DFT results

Compound & Symmetry & Method & Bulk modulus K [GPa] \\
\hline
Pt5Au4 & I4/mmm & DFT-r2SCAN & 214 \\